Calculated properties

Q: What does r²SCAN give for zavaritskite (bismuth oxyfluoride) [P4/nmm, tetragonal] (remark: has imaginary modes)?
A: The optical permittivity ε_opt is 4.57, the refractive index is 2.14, the birefringence magnitude is 0.205, the below-gap reflectance is 0.132, the electronic polarisability is 5.64 Å³ per formula unit and the highest LO frequency of the IR-active modes is 585 cm-1.
When it is measured, the refractive index is 2.213 (zavaritskite, at 589 nm).